{"compound": "bare hexagonal La₂O₃(0001)", "system": "ordered monolayer of the sulfonic acid C8H18O3S (R-SO3H → RSO3* + H*, R = octyl, H* on a surface anion), 2-molecule cell, 3.74 molecules/nm²", "method": "optB88-vdW on rev-vdW-DF2 geometries", "remark": "this kind of calculation missed its lab check; such changes were mostly too negative; includes a rearrangement of the surface", "work function change upon coating (vacuum level shift, no band bending) [eV]": -0.31}
{"compound": "a-SiO₂ capped with 2.1 trimethylsiloxy and 2.1 OH groups per nm²", "system": "surface C atom (bonded to 3 H, and to C of the adsorbate; 0.1 Å above the adsorbate-free surface's top heavy atom) beside reacted CF3COOH (turned into C3H4F3O2 (with CH3 from the slab, on Si)), 0.69 nm⁻² coverage", "method": "r2SCAN on r2SCAN+rVV10 geometries", "remark": "one small patch, and a learned potential made the glass; the surface is metastable, as it has a lower form; other products may be lower", "net Bader charge of the carbon atom in the ground state [e]": -0.03, "net Bader charge of the core-ionized carbon atom, core-hole charge included [e]": -1.10}